Computed values

CoFe, (010)-oriented slab, approx. thickness: 10 Å, orientation: {110} (parent cubic basis), substitution: Cu for outermost Fe | PBEsol | average distance from each atom to its closest neighbor: 2.380 Å | thickness between the outermost atoms: 8.236 Å | nearest-neighbour separation between a substitutional atom and the host film: 2.426 Å
WMoSi4, (100) film, about 8 Å thick ({001} on the underlying tetragonal axes), with Ge for the outermost Si | PBEsol | average distance from each atom to its closest neighbor: 2.601 Å | thickness between the outermost atoms: 6.692 Å | nearest-neighbour separation between a substitutional atom and the host film: 2.669 Å
C40 tantalum disilicide [No. 180], (0001) surface, 6.6 Å thick film | PBE | average distance from each atom to its closest neighbor: 2.609 Å | height difference between the highest and lowest nuclei in the film: 4.555 Å | minimum interatomic distance: 2.556 Å
GeSiN₂O [No. 9], (010) surface, 8.5 Å thick film | PBEsol | average distance from each atom to its closest neighbor: 1.685 Å | height difference between the highest and lowest nuclei in the film: 7.125 Å | minimum interatomic distance: 1.619 Å
PtTe2 [P-3m1], (10-10) surface, 7.0 Å film | PBEsol | average distance from each atom to its closest neighbor: 2.631 Å | height difference between the highest and lowest nuclei in the film: 5.386 Å | minimum interatomic distance: 2.629 Å
rhombohedral antimony [No. 166], (0001) surface, 7.4 Å thick film | PBEsol | average distance from each atom to its closest neighbor: 2.921 Å | height difference between the highest and lowest nuclei in the film: 5.225 Å | minimum interatomic distance: 2.921 Å
In, (001) film, about 12 Å thick, with Au for the outermost In | PBE | average distance from each atom to its closest neighbor: 2.744 Å | thickness between the outermost atoms: 8.269 Å | nearest-neighbour separation between a substitutional atom and the host film: 2.737 Å
Cd₄S₂SeTe [No. 8], (010) surface, 6.4 Å thick film | r²SCAN | average distance from each atom to its closest neighbor: 2.556 Å | height difference between the highest and lowest nuclei in the film: 5.065 Å | minimum interatomic distance: 2.459 Å
TiGeSi [No. 15], (001) surface, 6.5 Å thick film | PBE | average distance from each atom to its closest neighbor: 2.587 Å | height difference between the highest and lowest nuclei in the film: 4.758 Å | minimum interatomic distance: 2.483 Å
NiSi2 [Fm-3m], (111) surface, 18.7 Å film | PBEsol | average distance from each atom to its closest neighbor: 2.318 Å | height difference between the highest and lowest nuclei in the film: 16.88 Å | minimum interatomic distance: 2.291 Å
ordered Sc₀.₈In₀.₂N [No. 87], (100) surface, 10.8 Å thick film | PBE | average distance from each atom to its closest neighbor: 2.159 Å | height difference between the highest and lowest nuclei in the film: 9.947 Å | minimum interatomic distance: 2.015 Å
zircon-type ZrSiO₄, (110) surface, 4.6 Å thick film | LDA | average distance from each atom to its closest neighbor: 1.722 Å | height difference between the highest and lowest nuclei in the film: 4.182 Å | minimum interatomic distance: 1.640 Å
distrontium germanide (Sr₂Ge) [No. 62], (010) surface, 7.7 Å thick film | PBEsol | average distance from each atom to its closest neighbor: 3.044 Å | height difference between the highest and lowest nuclei in the film: 6.366 Å | minimum interatomic distance: 2.992 Å
C54-titanium disilicide, (001) surface, 12.8 Å thick film | PBEsol | average distance from each atom to its closest neighbor: 2.506 Å | height difference between the highest and lowest nuclei in the film: 10.64 Å | minimum interatomic distance: 2.483 Å
LaAl₂Ge₂ [No. 164], (112̄0) surface, 6.5 Å thick film | PBE | average distance from each atom to its closest neighbor: 2.664 Å | height difference between the highest and lowest nuclei in the film: 4.657 Å | minimum interatomic distance: 2.549 Å
SrI2 [Pnma], (100) surface, 18.9 Å film | PBE | average distance from each atom to its closest neighbor: 3.345 Å | height difference between the highest and lowest nuclei in the film: 16.07 Å | minimum interatomic distance: 3.279 Å
ReAg2Cl6 [R-3], sheet, 2 layers | rev-vdW-DF2 | average distance from each atom to its closest neighbor: 2.414 Å | thickness between the outermost atoms: 8.363 Å | average spacing between neighboring layers: 5.471 Å
MnP-type NiSi [Pnma], (100) surface, 10.2 Å film | PBEsol | average distance from each atom to its closest neighbor: 2.264 Å | height difference between the highest and lowest nuclei in the film: 9.273 Å | minimum interatomic distance: 2.224 Å
In3GaSe3S [Cm], sheet, 2 layers | PBE+D3(BJ) | average distance from each atom to its closest neighbor: 2.545 Å | thickness between the outermost atoms: 13.50 Å | average spacing between neighboring layers: 8.191 Å
Ca₃GaAl₂Sb [No. 44], (100) surface, 6.5 Å thick film | PBE | average distance from each atom to its closest neighbor: 2.842 Å | height difference between the highest and lowest nuclei in the film: 4.964 Å | minimum interatomic distance: 2.508 Å
CdHg₂S₃ [No. 156], (112̄0) surface, 6.3 Å thick film | PBE | average distance from each atom to its closest neighbor: 2.520 Å | height difference between the highest and lowest nuclei in the film: 4.533 Å | minimum interatomic distance: 2.489 Å
VSeTe [P-3m1], sheet, 3 layers | PBE+D3(BJ) | average distance from each atom to its closest neighbor: 2.552 Å | thickness between the outermost atoms: 16.30 Å | average spacing between neighboring layers: 6.476 Å
CuSnAs₂ [No. 122], (110) surface, 4.1 Å thick film | PBE | average distance from each atom to its closest neighbor: 2.410 Å | height difference between the highest and lowest nuclei in the film: 2.731 Å | minimum interatomic distance: 2.329 Å
CdHgSSe [No. 160], (112̄0) surface, 4.2 Å thick film | PBEsol | average distance from each atom to its closest neighbor: 2.490 Å | height difference between the highest and lowest nuclei in the film: 2.753 Å | minimum interatomic distance: 2.445 Å